Calculated properties

When Re substituting for Si in Cu2ZnSiS4 [Pmn21] (1 in 4) is calculated with MS0, the cell spin magnetic moment is 0.999 μB and the maximum atom-resolved spin moment is 0.568 μB.
We ran r2SCAN meta-GGA on the (110) surface of monoclinic SrSb2 [No. 11] (6.4 Å thin film) and found that its calculated energy band gap is 0.28 eV.
When a neutral Sr-on-La antisite (next to 1 La, 12 Rh and 3 Sr) in rhombohedral SrLa3Rh8 [No. 160] (36-site supercell, all Δμ = 0 relative to the elemental phases) is calculated with r2SCAN+SOC (remark: doubtful: it includes the strain energy of another functional's geometry), the formation energy is 1.28 eV.
We ran optB88-vdW on triclinic Mo2NiAl9 [No. 1] and found that its DOS within ~0.4 eV of EF is 0.461 states/eV per atom.
When the (100) surface of tetragonal YInV2O8 [No. 119] (7.0 Å thin film) is calculated with r2SCAN meta-GGA, the electron affinity (EA) is 4.62 eV.
We ran HSE03+SOC on monoclinic V5Al3 [No. 12] and found that its DOS within ~0.4 eV of EF is 0.589 states/eV per atom.
We ran r2SCAN+rVV10 on orthorhombic HfFe5B2 [No. 71] (remark: doubtful: it includes the strain energy of another functional's geometry) and found that its heat of formation is -0.30 eV atom⁻¹.
When triclinic Pb3Sn2HgTe6 [No. 2] is calculated with HSE06 hybrid DFT, the DOS within ~0.4 eV of EF is 0.196 states/eV per atom.
We ran r2SCAN+D4 on a freestanding sheet of monoclinic ZnPSeS2 [No. 12] (1-layer-thick film) and found that its heat of formation is -0.48 eV atom⁻¹.
We ran DFT (PBEsol) on alpha-Ti3C2Si and found that its DOS within ~0.4 eV of EF is 0.305 states/eV per atom.
When a Te-on-S substitution (site 2 of 2) in monoclinic MgCu2SiS3Se [No. 8] (1 out of 12) is calculated with DFT (PBEsol), the substitution energy E_sub is 1.35 eV.
When a freestanding sheet of rhombohedral ordered Zr0.75Ti0.25Te2 [No. 166] (1-layer-thick film) is calculated with rVV10, the work function is 5.02 eV.
We ran DFT (PBEsol) on the (001) surface of orthorhombic AgZn4 [No. 71] (13.6 Å thin film) and found that its work function is 4.19 eV.
We ran MS1 on the (11-20) surface of trigonal HfWN [No. 156] (6.2 Å thin film) and found that its DOS within ~0.2 eV of EF is 0.514 states/eV per atom.
When monoclinic Ga7PAs5Sb [No. 8] is calculated with r2SCAN meta-GGA, the lattice constant a is 13.36 Å, the b lattice parameter is 4.035 Å and the c-axis lattice parameter is 12.09 Å.
We ran HSE06 hybrid DFT on the (110) surface of TiTaIr2 [P4/mmm] (10.2 Å film) and found that its work function is 4.57 eV.
We ran PET-OMat-S (machine-learned potential) on the (010) surface of Ag2InSe2S [Cc] (18.7 Å film) and found that its surface formation energy is 0.30 J/m².
We ran r2SCAN meta-GGA on orthorhombic Ti4Ru3Ag [No. 69] and found that its density is 8.305 g/cm3, its mean distance to the closest neighbouring atom is 2.670 Å, its lattice constant a is 6.245 Å, its b lattice parameter is 8.802 Å, its c-axis lattice parameter is 17.54 Å and its average distance d_avg from Ag to the 8 nearest atoms is 2.709 Å.
We ran HSE06 hybrid DFT on triclinic Ag3AuAl4S2Te6 [No. 1] and found that its effective mass of electrons is 0.16 m_e.
We ran r2SCAN meta-GGA on Ag4Pt5 [I4/mmm] and found that its DOS within ~0.4 eV of EF is 0.811 states/eV per atom, its G_VRH is 51.33 GPa, its Hill-averaged Young's modulus is 140.5 GPa, its second-order elastic constant C11 is 273.2 GPa, its second-order elastic constant C12 is 113.2 GPa and its second-order elastic constant C13 is 151.0 GPa.
When orthorhombic Ti5ReMo2 [No. 25] is calculated with PET-OMAD-S (machine-learned potential), the heat of formation is -0.13 eV atom⁻¹.
When a neutral Pd-on-Ga antisite (4-fold site) in tetragonal ordered SrPd2Ga1.5Al0.5 [No. 115] (supercell size: 40 atoms) is calculated with r2SCAN+SOC, the DOS within ~0.4 eV of EF is 0.483 states/eV per atom.
We ran HSE06 hybrid DFT on a neutral Ga vacancy (next to 2 As and 2 Sb) in Ga6PAs2Sb3 [Cm] (36-atom cell) (remark: doubtful) and found that its cell spin magnetic moment is 0.249 μB and its maximum atom-resolved spin moment is 0.025 μB.
When Mn substituting for Cu in orthorhombic Cu2GeSe3 [Imm2] (1 in 10) is calculated with r2SCAN+rVV10, the DOS within ~0.4 eV of EF is 0.167 states/eV per atom, the spin polarization near the Fermi level is 0.90 %, the cell spin magnetic moment is 4.817 μB and the maximum atom-resolved spin moment is 4.343 μB.
We ran DFT (PBEsol) on the (100) surface of orthorhombic LaMn2SiN [No. 63] (5.7 Å thin film) (remark: not the ground state) and found that its DOS within ~0.2 eV of EF is 0.843 states/eV per atom, its spin polarization near the Fermi level is -3.48 % and its maximum atom-resolved spin moment is 2.091 μB.
When a Pd-on-In substitution (site 1 of 2) in rhombohedral In3Te4 [No. 166] (1 out of 12) is calculated with HSE06 hybrid DFT, the DOS within ~0.4 eV of EF is 0.241 states/eV per atom.
When tetragonal CoCu2Al2 [No. 139] is calculated with r2SCAN meta-GGA, the DOS within ~0.4 eV of EF is 0.446 states/eV per atom, the spin polarization near the Fermi level is -20.34 % and the maximum atom-resolved spin moment is 1.849 μB.
When monoclinic Hf3GeO8 [No. 3] is calculated with r2SCAN meta-GGA, the median optical excitation energy is 9.873 eV and the formation energy referenced to the Pbcn phases of GeO2 and HfO2 is 30.15 meV/atom.
We ran optB88-vdW on a sheet of WSTe [Pm] (2 layers) and found that its ionization potential is 4.89 eV.
When a Li-on-Cu substitution (site 1 of 2) in kesterite Cu2ZnSnSe4 (1 out of 8) is calculated with AM05 (remark: doubtful: it includes the strain energy of another functional's geometry), the substitution energy E_sub is -1.61 eV.
When Au8CuSn2 [C2/m] is calculated with DFT (PBEsol), the heat of formation is -0.05 eV atom⁻¹.
When the (10-10) surface of CaLa2Te3 [P-3m1] (3.9 Å film) is calculated with v2-sregTM, the work function is 3.80 eV.